B-substituted wurtzite Al0.67Sc0.33N (4.17% cation-site substitution), stress-free, one quasi-random Al30Sc16B2N48 cell / GGA-PBEsol / ε_11^S (static, ⊥ c) 10.37 / ε_33^S (static) 15.92
the second transition state in the aqueous cleavage of the Si-H bond of Si(SiH3)3-H (a cluster model of silicon) by water (helped by HF), 3 further explicit waters, etchant at 1 mol/L, associative path; at this point: Si-H breaks and H transfer / B3LYP-D4/C-PCM / Si–H distance to the leaving group 1.779 Å / magnitude of the imaginary vibrational frequency 412 cm⁻¹
amorphous SiO2 with 4.1 OH/nm², reaction [C4H7O2]* + HfCl4 → Cl* + [C4H7O2]HfCl3 at a full inhibitor layer of butanoic acid (bound by nPrCOOH + OH* → C4H7O2* + H2O; 3.4 per nm²), less one molecule per cell,, 1.45 nm² cell, gas at 10 Pa / transition-state theory on rev-vdW-DF2//r²SCAN+rVV10 (remark: not checked against measurements; a higher saddle may lie on the way; an unconfirmed saddle; one patch of a glass that a learned potential made; the separated products may be too high; the slab has a lower form; with estimated vibrations) / log10 of the net rate per site in s⁻¹ at 150 °C, for this reaction in the absence of competing ones -8.5 / log10 of the net rate per site in s⁻¹ at 250 °C, for this reaction in the absence of competing ones -4.4 / log10 of the net rate per site in s⁻¹ at 350 °C, for this reaction in the absence of competing ones -2.7
NO adspecies on the Si-terminated (011) surface of IrSi (cell axes b < a < c) / detailed balance with unit sticking on r²SCAN+rVV10//rev-vdW-DF2 (remark: the same calculation in rev-vdW-DF2 missed its lab check on binding energies) / log10 k_des (s⁻¹) at 200 °C 1.8 / log10 k_des (s⁻¹) at 300 °C 4.4 / log10 k_des (s⁻¹) at 400 °C 6.3
P63mc phase of ZnO incorporating 2.6×10²¹ Zr atoms per cm³ in place of 6.25% of its Zn atoms, periodic array of neutral dopants, at the undoped r2SCAN lattice, no spin-orbit coupling / r2SCAN meta-GGA (remark: not checked against measurements) / average energy of the resonant Zr d level in the conduction band (VBM = 0) 4.48 eV / E_min − E_VBM for the Zr d level in the conduction band 4.01 eV / top of the Zr d states in the conduction band, measured from the valence band maximum 5.47 eV / electron filling of the zirconium d level resonant with the conduction band 0.0 % / Zr contribution to the Zr d-derived level in the conduction band 57 %
aqueous Ge-O scission with F⁻ as the etching species (Ge(OH)2F-OGe(OH)3 cluster for GeO2), 3 further explicit waters, etchant at 1 mol/L, associative path / ωB97M-V/SMD//B3LYP-D4 (remark: this method missed its lab check) / electronic energy of the pre-reaction complex with respect to the separated reactants -85.8 kJ/mol / electronic energy of the first transition state (Ge-F bond formation) relative to the separated reactants -83.3 kJ/mol / electronic energy of the first intermediate (adduct) relative to the separated reactants -123.9 kJ/mol / electronic energy at the second saddle point (forming Ge···O bond) with the separated reactants taken as zero -83.7 kJ/mol / electronic energy of the adduct intermediate IM2 with respect to the separated reactants -102.5 kJ/mol / electronic energy of TS3 (2 H transfers) relative to the separated reactants -65.4 kJ/mol
amorphous In-Ga-Zn oxide (In:Ga:Zn = 2:2:1), In atom (bonded to 4 O; 2.52 Å from the defect) at interstitial H (charge -1; as H on metal; nearest metals Ga at 1.6 Å, In at 2.5 Å, Zn at 3.3 Å, Zn at 3.3 Å and In at 3.3 Å) / r2SCAN meta-GGA (remark: such values missed their lab check, which had only other elements; a learned potential made the glass; usually not the lowest form at this charge; the sign means little, as η is near 1) / ¹¹⁵In quadrupole coupling C_Q (eQV_zz/h) -234 MHz / electric field gradient asymmetry parameter 0.95
anatase TiO2 (space group No. 141), N atom occupying an O lattice site (NO), charge 0, spin 1/2, about C2v symmetry, nucleus: Ti with 5 O at 1.92 to 2.00 Å and 1 N at 2.07 Å, 2.07 Å from the atom with the most spin / HSE06 hybrid DFT (remark: this charge is never the stable one) / ⁴⁷Ti Fermi contact term a_iso 3.39 MHz / ⁴⁷Ti anisotropic hyperfine coupling b (A∥ = a + 2b) -0.49 MHz / nuclear quadrupole coupling constant C_Q of ⁴⁷Ti -5.93 MHz / asymmetry parameter η 0.62 / spin-up minus spin-down electron count in the atom's Voronoi cell 0.006 electrons / s-projected spin magnetization within the atom's PAW sphere -0.001 electrons